Computed values

formula, system, functional, remark, NQCC C_Q for ¹⁷O [MHz]
melt-quenched amorphous InGaZnO4 (quench rate 270 K/ps), "O atom (bonded to 1 In, 1 Ga and 2 Zn; 3.61 Å from the defect) at an O vacancy holding one H (charge -1; as H on metal; the missing O was bonded to 1 In, 1 Ga and 2 Zn; nearest metals Ga at 1.9 Å, Zn at 2.4 Å, Zn at 2.5 Å, In at 2.9 Å and Ga at 3.4 Å)", HSE06 on r2SCAN geometries, "such values missed their lab check; a learned potential made the glass; it may ionize in a larger cell; metals trap two of the electrons, and in HSE06 such forms are almost never as stable as charge +1", -1.82